First-principles data

Crystal, Symmetry, Case, Method, Result
ordered GeS0.5Se1.25Te0.25, "P3m1, trigonal", -, r²SCAN+rVV10, density of states within about 0.4 eV of the Fermi energy 0.263 states/eV per atom
Pd10MoTa, "C2/m, monoclinic", -, r²SCAN, density of states within about 0.4 eV of the Fermi energy 0.657 states/eV per atom
ZrGe, P21/m, -, PBEsol, density of states within about 0.4 eV of the Fermi energy 0.371 states/eV per atom
Sn3NbS8, "P-3m1, trigonal", pressurized to 2 GPa, HSE06+D3(BJ), density of states within about 0.4 eV of the Fermi energy 0.254 states/eV per atom
ordered BaSr0.5Ca3.5Zn, "I4mm, tetragonal", -, PBEsol, density of states within about 0.4 eV of the Fermi energy 1.183 states/eV per atom; shear modulus (VRH average) 10.21 GPa; isotropic Young's modulus in the Voigt–Reuss–Hill (VRH) scheme 25.75 GPa; C11 27.24 GPa; C12 13.95 GPa; C13 13.50 GPa
Sn2AuAg3Pd6, "Cm, monoclinic", -, r²SCAN, density of states within about 0.4 eV of the Fermi energy 0.292 states/eV per atom; largest normal-mode wavenumber at the simulation cell's Brillouin-zone center 192.8 cm⁻¹; ΔE_mix vs. Cmmm Pd3Ag2Sn and Cmmm Pd3Au2Sn -4.195 meV per atom
rock-salt ZrO, "Fm-3m, cubic", -, MS2, density of states within about 0.4 eV of the Fermi energy 0.468 states/eV per atom
SnCdAsSb, "Cm, monoclinic", -, PBEsol, density of states within about 0.4 eV of the Fermi energy 0.111 states/eV per atom